formula; symmetry; case; method; result
Mn₃SnN antiperovskite(100) slab; -; top layer MnSn, then Mn₂N and, on the other side, top layer Mn₂N, then MnSn; DFT (r2SCAN); "average surface energy 1.00 J m-2; average tensile surface stress (τ_11 + τ_22)/2 2.0 N/m"
Ta₆Mo₅Mn(011) slab; Immm, orthorhombic; top layer Mn, then Ta and, on the other side, top layer Ta, then Mo, Ta, Mo and Ta; DFT (r2SCAN); "average surface energy 3.09 J m-2; average tensile surface stress (τ_11 + τ_22)/2 2.3 N/m"
Y3Au2In; P4/mmm; (100) surface, ending in Au2In over 3 Y and, on the other side, ending in 3 Y over Au2In; DFT (r2SCAN); "average surface energy 1.34 J m-2; average tensile surface stress (τ_11 + τ_22)/2 0.7 N/m"
NbRh(001) slab; P4/mmm, tetragonal; top layer Nb, then Rh and, on the other side, top layer Rh, then Nb; DFT (r2SCAN); "average surface energy 2.79 J m-2; average tensile surface stress (τ_11 + τ_22)/2 2.4 N/m"
L10 NiPt; P4/mmm; (001) surface, ending in Ni over Pt and, on the other side, ending in Pt over Ni; DFT (r2SCAN); "average surface energy 2.30 J m-2; average tensile surface stress (τ_11 + τ_22)/2 2.3 N/m"
copper palladium nitride(100) slab; Pm3̄m, cubic; top layer PdCu, then Cu₂N and, on the other side, top layer Cu₂N, then PdCu; DFT (r2SCAN); "average surface energy 1.43 J m-2; average tensile surface stress (τ_11 + τ_22)/2 3.0 N/m"
Ba₂Sc₂Bi₂S(103) slab; I4/mmm, tetragonal; top layer ScS, then Bi and, on the other side, top layer Bi, then Ba₂Sc; r2SCAN+rVV10; "average surface energy 0.73 J m-2; average tensile surface stress (τ_11 + τ_22)/2 0.3 N/m"
Y₂NiCu(100) slab; Amm2, orthorhombic; top layer YNi, then YCu and, on the other side, top layer YCu, then YNi; DFT (r2SCAN); "average surface energy 1.31 J m-2; average tensile surface stress (τ_11 + τ_22)/2 0.7 N/m"
Ti₆NbZn₅(001) slab; Cmmm, orthorhombic; top layer 3 Ti, then NbZn₂ and, on the other side, top layer 3 Zn, then 3 Ti; DFT (r2SCAN); "average surface energy 1.88 J m-2; average tensile surface stress (τ_11 + τ_22)/2 2.3 N/m"
Y₃MgAgAu₂Ga₂(011) slab; Amm2, orthorhombic; top layer YAg, then Ga and, on the other side, top layer Ga, then Au; DFT (r2SCAN); "average surface energy 1.29 J m-2; average tensile surface stress (τ_11 + τ_22)/2 1.0 N/m"
C15 YFe₂(110) slab; -; top layer Fe, then YFe and, on the other side, top layer YFe, then Fe; DFT (r2SCAN); "average surface energy 1.62 J m-2; average tensile surface stress (τ_11 + τ_22)/2 0.6 N/m"
Y₃Ir₂PdSn₃(112̄1) slab; P6̄2m, hexagonal; top layer Pd, then Sn and, on the other side, top layer 2 Ir, then 2 Y; DFT (r2SCAN); "average surface energy 1.14 J m-2; average tensile surface stress (τ_11 + τ_22)/2 1.4 N/m"
BaSrZn(103) slab; I4mm, tetragonal; top layer a half-occupied layer of Sr, then Zn and, on the other side, top layer a half-occupied layer of Sr, then Ba; DFT (r2SCAN); "average surface energy 0.52 J m-2; average tensile surface stress (τ_11 + τ_22)/2 0.1 N/m"
AgMg₂GaSe₄(110) slab; I4̄2m, tetragonal; top layer AgGaSe₂, then Se and, on the other side, top layer Se, then 2 Mg; r2SCAN+rVV10; "average surface energy 0.56 J m-2; average tensile surface stress (τ_11 + τ_22)/2 0.4 N/m"
Sr₄Pd₅P₅(001) slab; Cmcm, orthorhombic; top layer Sr₃Pd (out of Sr₄Pd), then Pd₄P₅ and, on the other side, top layer Sr (out of Sr₄Pd), then Pd₄P₅, Sr₄Pd and Pd₄P₅; DFT (r2SCAN); "average surface energy 1.19 J m-2; average tensile surface stress (τ_11 + τ_22)/2 0.8 N/m"
Bi₂Ge₃Te₆(011̄8) slab; R3m, rhombohedral; top layer Ge, then Te, Te, Ge, Te and Ge and, on the other side, top layer Te, then Bi, Te, Bi, Te, Ge and Te; r2SCAN+rVV10; "average surface energy 0.42 J m-2; average tensile surface stress (τ_11 + τ_22)/2 0.4 N/m"
Ag₂CdSiSe₂S₂(001) slab; C2, monoclinic; top layer a half-occupied layer of Cd, then Se; DFT (r2SCAN); "average surface energy 0.41 J m-2; average tensile surface stress (τ_11 + τ_22)/2 0.0 N/m"
B2 SmTl(100) slab; -; top layer Sm, then Tl and, on the other side, top layer Tl, then Sm; DFT (r2SCAN); "average surface energy 1.12 J m-2; average tensile surface stress (τ_11 + τ_22)/2 0.6 N/m"
Ca₄ScZn₅(100) slab; P4/mmm, tetragonal; top layer 3 Zn (out of 5 Zn), then Ca₄Sc and, on the other side, top layer 2 Zn (out of 5 Zn), then Ca₄Sc; DFT (r2SCAN); "average surface energy 1.09 J m-2; average tensile surface stress (τ_11 + τ_22)/2 0.1 N/m"
ScZrAu₂Ga₂(101̄0) slab; P6̄m2, hexagonal; top layer 2 Ga, then ScZr and, on the other side, top layer 2 Au, then ScZr; DFT (r2SCAN); "average surface energy 1.89 J m-2; average tensile surface stress (τ_11 + τ_22)/2 2.6 N/m"
Li(O₂)₄(022̄1) slab; R3̄m, rhombohedral; top layer O (out of 4 O), then O (out of 4 O) and Li and, on the other side, top layer 3 O (out of 4 O), then 3 O (out of 4 O) and Li; DFT (r2SCAN); "average surface energy 0.28 J m-2; average tensile surface stress (τ_11 + τ_22)/2 0.1 N/m"
SrIrTeO₆(101̄1) slab; P312, trigonal; top layer O, then O and Te and, on the other side, top layer 2 O, then Ir; DFT (r2SCAN); "average surface energy 0.90 J m-2; average tensile surface stress (τ_11 + τ_22)/2 0.9 N/m"
Zr₂CN(001) slab; P4/mmm, tetragonal; top layer ZrN, then ZrC and, on the other side, top layer ZrC, then ZrN; DFT (r2SCAN); "average surface energy 1.65 J m-2; average tensile surface stress (τ_11 + τ_22)/2 3.0 N/m"
MgZnRhO₄(011) slab; Imma, orthorhombic; top layer Rh, then Zn and, on the other side, top layer Zn, then 3 O; DFT (r2SCAN); "average surface energy 2.23 J m-2; average tensile surface stress (τ_11 + τ_22)/2 -1.7 N/m"
LiEu2IrO6; P21/c; (011) surface, ending in O over Eu and, on the other side, ending in 2 Li over O; DFT (r2SCAN); "average surface energy 1.01 J m-2; average tensile surface stress (τ_11 + τ_22)/2 -0.1 N/m"
La₁₁Y₅O₂₄(001) slab; C2, monoclinic; top layer LaO₂, then La₂O and, on the other side, top layer LaO₂, then Y₂O₂, LaO₂ and LaO₂; DFT (r2SCAN); "average surface energy 0.97 J m-2; E_CBM − E_SS (lowest unoccupied surface state) 0.29 eV; average tensile surface stress (τ_11 + τ_22)/2 0.3 N/m"
CaBe2Ge2-type SrPd₂Sb₂(001) slab; -; top layer a half-occupied layer of Sr, then Sb and, on the other side, top layer a half-occupied layer of Sr, then Pd; DFT (r2SCAN); "average surface energy 1.02 J m-2; average tensile surface stress (τ_11 + τ_22)/2 -0.7 N/m"
NiIrCuGa(100) slab; F4̄3m, cubic; top layer CuGa, then NiIr and, on the other side, top layer NiIr, then CuGa; DFT (r2SCAN); "average surface energy 2.40 J m-2; average tensile surface stress (τ_11 + τ_22)/2 1.8 N/m"
ScHfGe2; Amm2; (111) surface, ending in Ge over Hf and, on the other side, ending in Ge over Sc; DFT (r2SCAN); "average surface energy 1.18 J m-2; average tensile surface stress (τ_11 + τ_22)/2 2.3 N/m"
CaPd3Ti4O12; Im-3; (310) surface, ending in O over 2 Ti (out of Pd2Ti2) and O and, on the other side, ending in 2 Pd (out of Pd2Ti2) over 3 O; DFT (r2SCAN); "average surface energy 1.11 J m-2; average tensile surface stress (τ_11 + τ_22)/2 1.6 N/m"
Sr2HfGeO6; P4/mmm; (100) surface, ending in HfGeO4 over Sr2O2 and, on the other side, ending in Sr2O2 over HfGeO4; DFT (r2SCAN); "average surface energy 1.11 J m-2; E_SS − E_V (filled surface states) 0.86 eV; average tensile surface stress (τ_11 + τ_22)/2 1.9 N/m"
Ca₂InGaN₂(001) slab; P4mm, tetragonal; top layer Ga, then N and, on the other side, top layer In, then N; DFT (r2SCAN); "average surface energy 1.12 J m-2; average tensile surface stress (τ_11 + τ_22)/2 1.3 N/m"